- amorphous InGaZnO₄ generated with a cooling rate of 3 K/ps, In atom (bonded to 5 O at 2.13 to 2.19 Å), non-defective cell, melt-quench realization 7: DFT (r2SCAN) (remark: such values missed their lab check, which had only other elements; a learned potential made the glass; the sign means little, as η is near 1) quadrupole coupling constant C_Q of ¹¹⁵In 94 MHz, quadrupole asymmetry parameter η 0.90